First-principles data

r2SCAN predicts that a CoTi3S6(0001) slab [R-3] has a surface energy γ of 0.48 J/m².

r2SCAN gives the (001) surface of Ag2CdSiTe3S [Cm] (remark: may be polar) a surface energy γ of 0.62 J/m².

r2SCAN gives a ZrNbO4(110) slab [C2/m] a surface energy γ of 0.94 J/m².

r2SCAN gives the (110) surface of YZr3Ir2 [Fd-3m] a surface energy γ of 1.53 J/m².